Simulation summary

According to r²SCAN + transition-state theory with a kT/h prefactor, an O vacancy near the interface of monoclinic HfO2(001) on amorphous SiO2 (6.0 Å into the amorphous SiO2 from interface 1, total charge 0, reaction: Si-Si + HCl → Si-Cl + H-Si) (remark: one path at one site in one model; the reactants have a lower arrangement; not checked against measurements) has a log10 of the zero-point-corrected forward rate per second (at 125 °C) of -1.1 and a log10 of the zero-point-corrected forward rate per second (at 400 °C) of 4.9. At the r²SCAN+rVV10 + transition-state theory with a kT/h prefactor level, a germanium dangling bond with two Si back-bonds and one Ge back-bond near the SiO₂/Si₀.₅Ge₀.₅(001) interface, Si₀.₅Ge₀.₅ relaxed (1.4 Å into the Si0.5Ge0.5 from interface 1, total charge 0, reaction: Ge• + H2O → Ge-OH + H) (remark: one path at one site in one model; the released atom ends up bonded, not free; more than one step, with one saddle converged; not checked against measurements) shows a log10 of the zero-point-corrected forward rate per second (at 125 °C) of -4.1, a log10 of the zero-point-corrected forward rate per second (at 400 °C) of 3.1, a log10 of the zero-point-corrected reverse rate per second (at 125 °C) of 3.6 and a log10 of the zero-point-corrected reverse rate per second (at 400 °C) of 7.6.